{"compound": "Co3ZnF8", "space_group": "P2/m, No. 10", "system": "-1.5% [010] uniaxial strain", "method": "DFT (PBE)", "longest distance from F to its first shell of neighbours [Å]": 2.075, "mean transverse strain [%]": 0.620}
{"compound": "NaCoZr2F11", "space_group": "C2/m", "system": "+2% uniaxial strain along [010]", "method": "DFT (PBEsol)", "longest distance from F to its first shell of neighbours [Å]": 2.506, "mean transverse strain [%]": -0.304}